compound	symmetry	theory	shear modulus μ [GPa]	Young's modulus E [GPa]	Poisson's ratio	theoretical density [g/cm3]	hydrostatic bulk modulus [GPa]	AU	experimental value
CaY₃Ag₄	P4/mmm	r2SCAN meta-GGA	26.7	70.2	0.32	6.38	63.3	0.13	-
Ca₂NiSn₈	P4/mmm	r2SCAN meta-GGA	20.0	53.5	0.34	6.61	55.8	0.37	-
CaCuSF	P4/nmm	r2SCAN meta-GGA	40.7	105	0.29	4.28	82.3	0.32	-
Ag5Co2F12	C2/m	r2SCAN+U	12.2	34.0	0.40	5.44	50.1	2.5	-
Cs₃Re₂OCl₁₀	I4/mmm	r2SCAN+rVV10	8.6	22.4	0.29	4.02	18.1	0.87	-
La₂InBi₅	Cmmm	r2SCAN+rVV10	14.1	39.0	0.39	9.88	56.8	1.6	-
Y₃Cu₃Sb₄	I4̄3d	r2SCAN meta-GGA	54.4	134	0.23	7.16	82.1	0.00	-
AgAs₃O₈	C2/m	r2SCAN meta-GGA	26.6	67.1	0.26	4.83	19.4	10	-
CaCu₂GeSi	I4mm	r2SCAN meta-GGA	53.9	136	0.26	5.35	93.8	0.24	-
RbZnO	Immm	r2SCAN+rVV10	9.8	26.7	0.36	3.79	30.2	4.7	-
Y₃GeN	Cmcm	r2SCAN meta-GGA	57.0	142	0.25	5.57	93.7	0.30	-
Y₂FeAlC	P4/mmm	r2SCAN meta-GGA	59.5	147	0.24	4.82	92.2	1.3	-
TiV₂Mo₂	Cmcm	r2SCAN meta-GGA	44.4	124	0.39	7.71	195	1.8	-
TaVCo2	P4/mmm	r2SCAN meta-GGA	94.9	247	0.30	10.9	208	0.13	-
Y₂Ni₄CuGa₃	P4̄m2	r2SCAN meta-GGA	36.3	99.2	0.37	7.27	122	1.1	-
TiPd₂Au₄	C2/m	r2SCAN meta-GGA	49.8	136	0.37	15.2	168	0.87	-
PdInSb	P4₂/mmc	r2SCAN meta-GGA	23.3	64.2	0.38	8.35	88.4	0.09	-
B1 HoP	-	r2SCAN meta-GGA	67.9	164	0.21	7.28	93.7	0.42	density 7.304 g/cm³ (X-ray)
YCrFeSi₂	I4̄m2	r2SCAN meta-GGA	83.0	205	0.24	5.30	130	0.51	-
CaPdO₃	Cmcm	r2SCAN meta-GGA	82.5	211	0.28	5.76	160	0.53	-
SrB₂Se₄	Cc	r2SCAN meta-GGA	16.1	41.2	0.28	4.27	29.6	1.2	-
CaMg2VF8	Cmmm	r2SCAN+U	38.3	101	0.32	3.24	95.5	2.9	-
ordered CoSn₀.₅Ge₀.₅	P2₁/c	r2SCAN meta-GGA	64.8	169	0.31	8.81	138	1.2	-
C8H9CuF8N4Sb	P4/nmm	r2SCAN+rVV10	9.7	26.9	0.38	2.64	34.7	6.9	-
CuCdCr₄Se₈	F4̄3m	r2SCAN meta-GGA	23.7	64.3	0.36	5.66	74.7	0.02	-
Sc₄Ga₂Al₅	P2/m	r2SCAN meta-GGA	58.3	143	0.22	3.70	84.6	0.64	-
Mn2Ni9Sn	P4/mmm	r2SCAN meta-GGA	90.9	234	0.29	8.98	184	0.91	-
Li2Ca	Fd-3m	r2SCAN meta-GGA	3.8	10.7	0.39	1.05	15.7	0.16	-
Y₄Rh₇Sb₆	Im3̄m	r2SCAN meta-GGA	59.7	155	0.30	8.97	131	0.09	-
Ca₂Rh₃IrSn₄	P4̄m2	r2SCAN meta-GGA	25.1	69.9	0.39	8.23	108	0.39	-
Nb₄AuC₂Sb	P6̄m2	r2SCAN meta-GGA	86.6	225	0.30	9.59	185	0.30	-
Nb₄P₂S₂₁	C2	r2SCAN+rVV10	9.3	24.2	0.30	2.95	17.0	13	-